Computed values

[r²SCAN] Zn3BeS4 (I-42m), neutral missing Be atom, beryllium chemical potential at its upper limit: unrelaxed defect formation energy = 5.25 eV, change in net magnetisation = 0.0 μB